First-principles data

GGA-PBEsol run on NaAlSe2 (space group C2), [010] axis strained uniaxially by -1.2% finished: static dielectric constant = 4.8
GGA-PBEsol run on Na2CdCl4 (space group Cmmm) finished: static dielectric constant = 5.6
r²SCAN run on Rb4AuBr2Cl (space group P2/m) finished: static dielectric constant = 5.2
GGA-PBEsol run on Cs4BaSr3Bi4 (space group I-42m) (remark: doubtful) finished: static dielectric constant = 13.7
AM05 run on CaSiF6 (space group Fm-3m) finished: static dielectric constant = 4.5
GGA-PBEsol run on zinc-blende ZnTe (remark: doubtful) finished: static dielectric constant = 11.4 [experimental value: static permittivity 10.4 (zincblende)]
r2SCAN+D4 run on CdSbO2Cl (space group P2_1/m) finished: static dielectric constant = 13.7
GGA-PBEsol run on RbHS (space group P2_1/m), +0.75% (010) biaxial strain finished: static dielectric constant = 7.4
GGA-PBEsol run on phenacite-type Ge3N4, 15 GPa finished: static dielectric constant = 10.8 [experimental value: Ge3N4 (amorphous): static permittivity 8 (film, vapor deposited, average over growth temperatures)]
SG4 run on BaMg5P4 (space group P-3m1) finished: static dielectric constant = 18.8
SG4 run on K3F2Br (space group Immm), +3% uniaxial strain along [100] finished: static dielectric constant = 6.7
GGA-PBEsol run on Sr2Ag2AsPO8 (space group Amm2), +2% strain along [010], no Poisson relaxation finished: static dielectric constant = 10.6
r²SCAN run on periclase (MgO), sheared by +3% between the [001] and [110] axes finished: static dielectric constant = 9.8 [experimental value: unstrained MgO (Fm-3m): static permittivity 10 (298 K)]
GGA-PBEsol run on LiScAlBiO6 (space group R3) finished: static dielectric constant = 15.4
GGA-PBEsol run on BaCdBO3F (space group P-6) finished: static dielectric constant = 22.2
GGA-PBEsol run on ScSi2NbO8 (space group I-4) finished: static dielectric constant = 18.0
GGA-PBEsol run on K2PbSTe (space group P2_1/m), sheared by +1.2% between the [100] and [010] axes finished: static dielectric constant = 10.1
r2SCAN+D3(BJ)-ATM run on Y2SiGeO7 (space group P21/m) finished: static dielectric constant = 9.5
GGA-PBEsol run on K2Li2TiSe4 (space group C222) finished: static dielectric constant = 11.5
r2SCAN+D3(BJ)-ATM run on SrNbF7 (space group P21/m) finished: static dielectric constant = 8.6
GGA-PBEsol run on Sr2Zn2OSe2F2 (space group I4/mmm) finished: static dielectric constant = 27.2
GGA-PBEsol run on Al3P2As (space group I-4m2) finished: static dielectric constant = 10.9
r²SCAN run on Cs2RbWO3F3 (space group R3) (remark: doubtful: the cells may differ in a second way, such as a distortion that only some of them made, so their differences needn't come from the stated change) finished: static dielectric constant = 7.9
GGA-PBEsol run on LaAlSe2 (space group P2_1/m) (remark: doubtful) finished: static dielectric constant = 30.8